Computed values

1. BiCd2O6As (Cmc2_1, No. 36): strained cells' levels (r2SCAN, without spin-orbit coupling) electron DP constant 2.5 eV
2. Bi2AsS2 (C2/m, No. 12): strained cells' levels (r2SCAN, without spin-orbit coupling) electron DP constant 3.6 eV